Calculated properties

[Sn(C₂H₈NO)₂(OH)₂]²⁺ complex in water, distorted seesaw, singlet, ligand bound by 2 alcohol OH, protonated at amine N ×2 and coordinated alcohol O ×2; ligand, in any protonation state: ethanolamine by ωB97M-V/SMD//B3LYP-D4 with no outer waters -> IAO net charge q(Sn) 1.09 e, mean intrinsic atomic orbital charge per ethanolamine ligand 0.98 e, ⟨q_IAO⟩ of the OH ligands -0.53 e, intrinsic atomic orbital (IAO) charge of the most positive hydrogen 0.413 e